Simulation summary

Crystal, Space group, Method, Result
Y2FeZn, #123, r2SCAN meta-GGA, interband imaginary permittivity ε″ at 3 eV 13; interband imaginary permittivity ε″ at 5 eV 6.7
Ca3Pt3Ga8, #12, r2SCAN meta-GGA, volume-normalized absorption cross section of a small nanosphere in water (400–700 nm) 16 μm²/μm³; volume-normalized absorption cross section of a small nanosphere in water (700–1350 nm) 4.2 μm²/μm³